Computed values

scheelite-type MoPbO$_{4}$ / rev-vdW-DF2 / ρ$_{calc}$: 6.74 g/cm3 [observed: density = 6.9 g/cm³ (tetragonal, single crystal, 293 K)]
hexagonal SnTh$_{2}$Po (P6$_{3}$/mmc, #194) / r²SCAN / ρ$_{calc}$: 9.59 g/cm3 / energy relative to competing phases: 22 meV per atom / E$_{coh}$ per atom: 5.12 eV per atom / total DOS at the Fermi energy: 0.44 per eV per atom
triclinic CsBrCl$_{4}$ (P$\bar{1}$, #2) / r²SCAN+rVV10 / ρ$_{calc}$: 3.16 g/cm3 / energy relative to competing phases: 14 meV per atom / E$_{coh}$ per atom: 2.20 eV per atom
CrSBr (I41md) / r²SCAN+rVV10 / ρ$_{calc}$: 4.29 g/cm3 / energy relative to competing phases: 40 meV per atom / E$_{coh}$ per atom: 3.80 eV per atom [observed: CrSBr (Pmmn): density = 4.148 g/cm³ (single crystal, 100 K, X-ray density, single-crystal X-ray diffraction)]